First-principles data

Q: What does r²SCAN on r²SCAN+rVV10 geometries give for an F atom (bonded to Si of the surface; one of 2 alike) of reacted SF6 (split into F4S (with no bond to the surface) and 2 × F (on Si)) on Si(100)-(2×1):H,NH<sub>2</sub> with one of each on every dimer and all NH<sub>2</sub> along the same edge of the row (adsorbed at an areal density of 0.85/nm²) (remark: other products may be lower)?
A: The Bader atomic charge q(F) in the electronic ground state is -0.85 e, the Bader charge of F with the core hole (hole charge included) is -0.04 e, the core-hole-induced increase in the adsorbate's Bader electron count (overestimates CT) is 0.19 and the spread of the F 1s initial-state shifts across like atoms (highest minus lowest) is 0.22 eV.